Calculated properties

| Formula | Symmetry | System | Method | Remark | Result |
|---|---|---|---|---|---|
| low-cristobalite SiO2(101) (single-silanol coverage: 4.9 nm⁻²) | - | band of the O-C stretch of CH3 bonded to O (the higher in wavenumber of 2 such; one mode per cell) at the reacting site after the step O-Hf(OMe)3* → O-HfH(OMe)2* + H2C=O (earlier: Hf(OMe)4 monomer binds at O-H and loses OMe as MeOH), 1.6 nm² per periodic cell | PBEsol | another conformer than in r2SCAN+rVV10; the product may have lower forms | average bond length for the stretching mode 1.416 angstrom |
| Mo3Si | No. 223 | N_i migration | r2SCAN + harmonic transition-state theory | not checked against measurements | base-10 logarithm of the diffusivity D (m²/s) at 100 °C -16.8; base-10 logarithm of the diffusivity D (m²/s) at 400 °C -12.3; base-10 logarithm of the diffusivity D (m²/s) at 800 °C -10.3; activation energy for diffusion from the Arrhenius slope at 400 °C 0.74 eV; log10 of the diffusion pre-exponential factor D_0 (m²/s) at 400 °C -6.8 |
| bare 2×2-reconstructed Si(111) containing adatoms and rest atoms, following bromine adsorption to 11.7 × 10¹⁴ cm⁻² | - | 1.53 nm² slab cell | r2SCAN+rVV10 | a rebuilt layer, which a real surface needn't reach; this coverage is unstable against its neighbours, or a lower structure was missed | avg. Bader partial charge, added Br on 1 Si -0.67 e; mean Br-Si bond length for added Br bonded to 1 Si 2.228 angstrom |
| gas-phase reaction of Zr(N(CH3)2)4 with HCOOH to form Zr(N(CH3)2)3(HCOO) and HN(CH3)2 | - | - | ωB97M-V//ωB97X-D3(BJ) | this method missed its lab check on transition metals' reaction enthalpies | H(products) − H(reactants) at 298 K -111.3 kJ/mol; Gibbs free energy of reaction at 100 °C and 1 bar -110.9 kJ/mol; Gibbs free energy of reaction at 200 °C and 1 bar -111.3 kJ/mol; Gibbs free energy of reaction at 300 °C and 1 bar -111.9 kJ/mol; Gibbs free energy of reaction at 400 °C and 1 bar -112.5 kJ/mol |
| hydroxyl-covered α-Al2O3(0001) bearing 5.1 bridging and 5.1 terminal OH per nm² | - | C atom (bonded to H and 2 C; one of 3 alike) of intact adsorbed pyridine, θ = 0.73 nm⁻² | r2SCAN on r2SCAN+rVV10 geometries | a bond of the surface opens | net Bader charge of the carbon atom in the ground state 0.01 e; net Bader charge of the core-ionized carbon atom, core-hole charge included -1.24 e; Bader electron gain ΔN of the adsorbate in response to core ionization (overestimates the transferred charge) 0.11; max–min spread in initial-state C 1s chemical shifts among like atoms 0.35 eV |
| baddeleyite-type HfO2 | - | F_i–Ba_Hf center, charge 0, spin 1/2, about C1 symmetry, nucleus: O with 2 Hf at 2.08 to 2.23 Å, 1 O at 2.33 Å and 1 Ba at 2.43 Å, with the most spin | HSE06 | a lower, rearranged state exists | ¹⁷O HFC principal value A_ii (lowest in magnitude) 60.5 MHz; principal component of A(¹⁷O) with the second-largest magnitude 60.9 MHz; largest-magnitude principal value of the ¹⁷O hyperfine tensor -278 MHz; core correction A_1c to the ¹⁷O Fermi-contact hyperfine coupling 96.6 MHz |
| reaction MoO2(acac)2* → MoO2(CH3C(O)CHC(CH2)O)(acac)* + H* on Mo(321) | - | acac: acetylacetonate | harmonic transition-state theory on r2SCAN+rVV10//rev-vdW-DF2 | the same calculation in rev-vdW-DF2 missed its lab check on barriers; the barrier may be far too high, as the path may not begin at the reactant's lowest pose | log10 k_f(200 °C) in s⁻¹ 8.6; log10 k_f(300 °C) in s⁻¹ 9.4; log10 k_f(400 °C) in s⁻¹ 9.9 |
| regular Si-N bond near the interface of nitrided SiO2 on the polar faces of 4H-SiC | - | 0.3 Å into the amorphous SiO2 from interface 1, the Si face, (0001), of 4H-SiC against nitrided SiO2, total charge 0, reaction: Si-N + HF → Si-F + H-N | HSE06 | one path at one site in one model; an end point may not be fully relaxed; more than one step, with one saddle converged; the path dips below its start; not checked against measurements | activation barrier in the forward direction 1.30 eV |